When a nanosheet of CrCu2S4 [#111] (1 monolayer) is calculated with HISS, the ionisation energy is 6.26 eV.